Compound  Space group  Functional  Position of the reflectivity dip [nm]  R at the reflectance dip [%]
ScCuIn  Pmma  r²SCAN  400  47
YMgPdGa  F-43m  r²SCAN  530  36
Sc₄C₂BiP  P6̄m2  r²SCAN  720  39
UCo₂  Fd3̄m  r²SCAN  550  61
CaNi  Pnma  r²SCAN  620  48
BaMg₅  F4̄3m  r²SCAN  410  75
Th3P4-type La₃Te₄  -  r²SCAN+rVV10  460  33
ScAuZn₃  Imm2  r²SCAN  550  53
BaCa2Cu2Ge2  R-3m  r²SCAN  390  39
Ca2Cu3Si5  Ibam  r²SCAN  700  47
LaAgAu₄Ga₂  R3̄m  r²SCAN  510  60
Sc2MgC  R-3m  r²SCAN  700  46
Sc₅IrPt₄  P4/mmm  r²SCAN  440  18
CaIn  Pm3̄m  r²SCAN  510  48
TlCd₃O₄  Pmn2₁  r²SCAN  550  9
Sc₄PdPt₂Ag  R3̄m  r²SCAN  450  21
Ba₂PdAg  P2₁/m  r²SCAN  460  40
CoNiZn₂  P4/mmm  r²SCAN  470  43
cubic antiperovskite Ni₃CuN  -  r²SCAN  500  29
MgGaSn₂  Cmmm  r²SCAN  470  80
Y₄Se₇  P4̄2m  r²SCAN  660  13
Sr₂Y₂Sn₂S  I4/mmm  r²SCAN  390  35
YFeBN  P4/nmm  r²SCAN  560  37
TiV₂Cr  P4/mmm  r²SCAN  620  48